First-principles data

AM05 run on Ni₃Cu, thin (111)-oriented layer, slab thickness of about 8 Å finished: density of states within about 0.2 eV of the Fermi level = 1.425 states/eV per atom, spin polarisation near the Fermi level = -72.73 %, largest spin moment on one atom = 0.570 μB
PBE+D3(BJ) run on ordered Mg₀.₅Cd₀.₅Cl₂ (space group #12) finished: lowest optical phonon at the zone centre (negative if imaginary) = 70.27 cm⁻¹
DFT (PBEsol) run on Zn₅CdO₆ (space group #156), In at the Zn position (In_Zn) (site 2 of 5), 20% In-doped (remark: doubtful) finished: net spin moment of the cell = 0.002 μB, largest spin moment on one atom = 0.001 μB
rVV10 run on SnSb₂Se₂Te₂ (space group #160), 2D form, 1L finished: formation energy = -0.2 eV per atom
DFT (r2SCAN) run on (010) GeSc₂SeTe₃ surface (space group #44), 5.7 Å thin film finished: electron affinity = 4.1 eV
DFT (PBEsol) run on (010) Ni₂Pt surface (space group #11), 5.3 Å thin film finished: computed band gap = 0.0 eV
DFT (r2SCAN) run on CoPt (space group R-3m), (11-20) surface, 9.3 Å film (remark: doubtful: it includes the strain energy of another functional's geometry) finished: surface energy = 2.1 J/m²
DFT (PBE) run on (112̄0) ordered Mg₀.₅Cd₀.₅Se₀.₇₅Te₀.₂₅ surface (space group #156), 11.0 Å thin film finished: mean distance to the nearest neighbour = 2.616 Å, distance between the film's outermost nuclei = 9.639 Å, shortest distance between two atoms = 2.500 Å
DFT (PBEsol) run on (112̄0) CuCo surface (space group #187), 6.1 Å thin film finished: mean distance to the nearest neighbour = 2.356 Å, distance between the film's outermost nuclei = 4.908 Å, shortest distance between two atoms = 2.281 Å
SCAN run on NbSi₇C₈ (space group #156) finished: density of states within about 0.4 eV of the Fermi level = 0.110 states/eV per atom
DFT (PBEsol) run on SbFeO₃ (space group #160), neutral Fe monovacancy (V_Fe), 30 atoms per supercell finished: mean outward shift of the defect site's first shell of neighbours = 0.175 Å, largest shift of a host atom = 0.268 Å
DFT (PBEsol) run on (0001) alpha-quartz silica surface (space group #152), 7.3 Å thin film finished: electron affinity = 4.9 eV; vs lab value: SiO2 (amorphous): electron affinity 0.9 eV (300 K, approximate)
DFT (PBEsol) run on Ga6As3PSb2 (space group P1) finished: formation energy = -0.2 eV per atom
DFT (PBEsol) run on Rh₃Si₂ (space group #164) finished: density of states within about 0.4 eV of the Fermi level = 0.232 states/eV per atom
SevenNet-0 (machine-learned potential) run on CrSi2 (space group I4/mmm), (110) surface, 8.7 Å film finished: surface energy = 1.6 J/m²
CHGNet 0.3.0+D3(BJ) (machine-learned potential) run on ordered Ga₀.₂Al₀.₈As (space group #44) finished: volume = 23 Å³ per atom